RbBiO2 [Pbcm] | r2SCAN+rVV10 | highest AO figure of merit for longitudinal acoustic waves 103.50 10⁻¹⁵ s³/kg | max. Brillouin FOM (n⁷p²/ρv) 690.1 10⁻⁹ m² s/kg | orientation-averaged dn/dp 45.43 10⁻³ per GPa | max. stress optical coefficient (SOC) 21.4 per TPa
triclinic ordered Na2ZnSn0.5Ge0.5S4 [P1] | r2SCAN+rVV10 | highest AO figure of merit for longitudinal acoustic waves 33.33 10⁻¹⁵ s³/kg | max. Brillouin FOM (n⁷p²/ρv) 669.5 10⁻⁹ m² s/kg
Zn3BeAl8O16 [P-4m2] | DFT (r2SCAN) | highest AO figure of merit for longitudinal acoustic waves 0.37 10⁻¹⁵ s³/kg | max. Brillouin FOM (n⁷p²/ρv) 2.0 10⁻⁹ m² s/kg | orientation-averaged dn/dp -1.06 10⁻³ per GPa | max. stress optical coefficient (SOC) 2.40 per TPa
cubic ordered Mg0.125Cd0.875Te [F-43m] | r2SCAN+rVV10 | highest AO figure of merit for longitudinal acoustic waves 16.60 10⁻¹⁵ s³/kg | max. Brillouin FOM (n⁷p²/ρv) 12.9 10⁻⁹ m² s/kg | orientation-averaged dn/dp -6.24 10⁻³ per GPa | max. stress optical coefficient (SOC) 50.3 per TPa
hexagonal zinc telluride [P6422] | r2SCAN+rVV10 | highest AO figure of merit for longitudinal acoustic waves 9.73 10⁻¹⁵ s³/kg | max. Brillouin FOM (n⁷p²/ρv) 246.6 10⁻⁹ m² s/kg | orientation-averaged dn/dp -5.91 10⁻³ per GPa | max. stress optical coefficient (SOC) 17.3 per TPa
SnO2 [Pbcn] | DFT (r2SCAN) | highest AO figure of merit for longitudinal acoustic waves 3.90 10⁻¹⁵ s³/kg | max. Brillouin FOM (n⁷p²/ρv) 165.7 10⁻⁹ m² s/kg | orientation-averaged dn/dp -4.89 10⁻³ per GPa | max. stress optical coefficient (SOC) 5.62 per TPa
triclinic Ag2CuPO4 [P1] | r2SCAN+rVV10 | highest AO figure of merit for longitudinal acoustic waves 27.22 10⁻¹⁵ s³/kg | max. Brillouin FOM (n⁷p²/ρv) 1092.4 10⁻⁹ m² s/kg | orientation-averaged dn/dp 13.12 10⁻³ per GPa | max. stress optical coefficient (SOC) 24.6 per TPa
tetragonal Tl5IBr8 [I-4] | r2SCAN+rVV10 | highest AO figure of merit for longitudinal acoustic waves 1163.42 10⁻¹⁵ s³/kg | max. Brillouin FOM (n⁷p²/ρv) 4472 10⁻⁹ m² s/kg | orientation-averaged dn/dp 153.31 10⁻³ per GPa | max. stress optical coefficient (SOC) 150.89 per TPa
cubic lithium magnesium aluminum oxide (LiMg6AlO8) [Fm-3m] | r2SCAN+rVV10 | highest AO figure of merit for longitudinal acoustic waves 0.45 10⁻¹⁵ s³/kg | max. Brillouin FOM (n⁷p²/ρv) 0.9 10⁻⁹ m² s/kg | orientation-averaged dn/dp -1.17 10⁻³ per GPa | max. stress optical coefficient (SOC) 2.64 per TPa
triclinic Ca3SiO4Br2 [P-1] | r2SCAN+rVV10 | highest AO figure of merit for longitudinal acoustic waves 2.79 10⁻¹⁵ s³/kg | max. Brillouin FOM (n⁷p²/ρv) 112 10⁻⁹ m² s/kg | orientation-averaged dn/dp 7.20 10⁻³ per GPa | max. stress optical coefficient (SOC) 3.91 per TPa
monoclinic Cs2Te2S [Cc] | r2SCAN+rVV10 | highest AO figure of merit for longitudinal acoustic waves 3274.83 10⁻¹⁵ s³/kg | max. Brillouin FOM (n⁷p²/ρv) 16091.7 10⁻⁹ m² s/kg | orientation-averaged dn/dp 167.99 10⁻³ per GPa | max. stress optical coefficient (SOC) 271.8 per TPa
orthorhombic Cs2TlAs3P4 [Cmc21] | r2SCAN+rVV10 | highest AO figure of merit for longitudinal acoustic waves 1080.47 10⁻¹⁵ s³/kg | max. Brillouin FOM (n⁷p²/ρv) 4095.4 10⁻⁹ m² s/kg | orientation-averaged dn/dp 116.64 10⁻³ per GPa | max. stress optical coefficient (SOC) 236.5 per TPa
Na2Pb3Cl8 [C2/m] | r2SCAN+rVV10 | highest AO figure of merit for longitudinal acoustic waves 75.18 10⁻¹⁵ s³/kg | max. Brillouin FOM (n⁷p²/ρv) 635 10⁻⁹ m² s/kg | orientation-averaged dn/dp 34.99 10⁻³ per GPa | max. stress optical coefficient (SOC) 57.92 per TPa
KVCl6 [I-4] | r2SCAN+rVV10 | highest AO figure of merit for longitudinal acoustic waves 1480.88 10⁻¹⁵ s³/kg | max. Brillouin FOM (n⁷p²/ρv) 10233 10⁻⁹ m² s/kg | orientation-averaged dn/dp 172.42 10⁻³ per GPa
tetragonal Li2Mg12ScAlO16 [P4/mmm] | r2SCAN+rVV10 | highest AO figure of merit for longitudinal acoustic waves 0.34 10⁻¹⁵ s³/kg | max. Brillouin FOM (n⁷p²/ρv) 0 10⁻⁹ m² s/kg | orientation-averaged dn/dp -0.94 10⁻³ per GPa | max. stress optical coefficient (SOC) 2.48 per TPa
monoclinic scandium vanadium oxide (ScV3O9) [C2/c] | r2SCAN+rVV10 | highest AO figure of merit for longitudinal acoustic waves 12.70 10⁻¹⁵ s³/kg | max. Brillouin FOM (n⁷p²/ρv) 450.7 10⁻⁹ m² s/kg | orientation-averaged dn/dp 17.44 10⁻³ per GPa | max. stress optical coefficient (SOC) 22.01 per TPa
ZnCN2 [R-3m] | r2SCAN+rVV10 | highest AO figure of merit for longitudinal acoustic waves 1.71 10⁻¹⁵ s³/kg | max. Brillouin FOM (n⁷p²/ρv) 431 10⁻⁹ m² s/kg | orientation-averaged dn/dp 3.22 10⁻³ per GPa | max. stress optical coefficient (SOC) 72.4 per TPa
monoclinic Tl6Ti2O6S [P21/m] | r2SCAN+rVV10 | highest AO figure of merit for longitudinal acoustic waves 720.47 10⁻¹⁵ s³/kg | max. Brillouin FOM (n⁷p²/ρv) 4184 10⁻⁹ m² s/kg | orientation-averaged dn/dp 102.21 10⁻³ per GPa
triclinic La4As2O4S5 [P1] | r2SCAN+rVV10 | highest AO figure of merit for longitudinal acoustic waves 234.40 10⁻¹⁵ s³/kg | max. Brillouin FOM (n⁷p²/ρv) 6489.4 10⁻⁹ m² s/kg | orientation-averaged dn/dp 23.28 10⁻³ per GPa | max. stress optical coefficient (SOC) 62.31 per TPa
monoclinic Tl2GeS4 [P21/c] | r2SCAN+rVV10 | highest AO figure of merit for longitudinal acoustic waves 625.59 10⁻¹⁵ s³/kg | max. Brillouin FOM (n⁷p²/ρv) 4009.8 10⁻⁹ m² s/kg | orientation-averaged dn/dp 107.75 10⁻³ per GPa | max. stress optical coefficient (SOC) 78.1 per TPa